DFT results

1. Ga2 In1 P3 (C222_1), on the lattice of InGa2As3: PBEsol orientationally averaged effective hole mass (harmonic average) 0.098 m_0
2. Bi1 Li2 Nb1 O6 (R3), -1.6% uniaxial strain along [1-100]: PBEsol (remark: doubtful) orientationally averaged effective hole mass (harmonic average) 1.785 m_0
3. magnesium cobaltite (MgCo2O4) (Pmmn), -2.4% biaxial strain in the (100) plane: r2SCAN (remark: doubtful) orientationally averaged effective hole mass (harmonic average) 3.255 m_0
4. dolomite-type MgCdC2O6, +5.4% shear strain between [1-100] and [0001]: GLLB-SC (remark: doubtful) orientationally averaged effective hole mass (harmonic average) 3.200 m_0
5. SnSi4C5 (I-4m2), +3.6% shear strain between [100] and [001]: PBE (remark: doubtful) orientationally averaged effective hole mass (harmonic average) 0.633 m_0
6. h-BN (P63/mmc), +1.6% uniaxial strain along [11-20], other dimensions held: LDA (remark: doubtful) orientationally averaged effective hole mass (harmonic average) 0.896 m_0
7. O8 Si3 Ti1 (C2): PBEsol+U (remark: doubtful) orientationally averaged effective hole mass (harmonic average) 2.474 m_0
8. ordered CdS0.75Te0.25 (Amm2), +1% biaxial strain in the (010) plane: PBE (remark: doubtful: the gap is so narrow that the bands may be inverted) orientationally averaged effective hole mass (harmonic average) 0.181 m_0